DFT results

When Ga12SbTe8Se3 in No. 8 (close dopant pair) is calculated with r²SCAN+D3(BJ), the minimum distance between the two antimony atoms is 3.167 Å.